BiGaO₃ (#161) by PBEsol+D3 (remark: doubtful: it includes the strain energy of another functional's geometry) → E_form -1.7 eV atom⁻¹
Cd₂AsI (#156) by LDA → E_form -0.3 eV atom⁻¹
Mg₂Sc (#194) by PBEsol → E_form 0.0 eV atom⁻¹
SiO₂ (#33) by RPBE (remark: doubtful: it includes the strain energy of another functional's geometry) → E_form -2.5 eV atom⁻¹; vs experiment: SiO2 (low quartz (α), P3121): formation enthalpy = -910.7 kJ/mol (298 K)
CdHgZn₂S₄ (#6) by PBEsol → E_form -0.6 eV atom⁻¹
ZrSiGe₂O₈ (#10) by LDA (remark: doubtful: it includes the strain energy of another functional's geometry) → E_form -2.6 eV atom⁻¹
ordered GaTe₀.₅Se₀.₅ (#156) by r2SCAN (remark: doubtful: it includes the strain energy of another functional's geometry) → E_form -0.5 eV atom⁻¹
Pt₂Si (#139) by PET-OMat-S (machine-learned potential) → E_form -0.7 eV atom⁻¹; vs experiment: formation enthalpy = -213.4 kJ/mol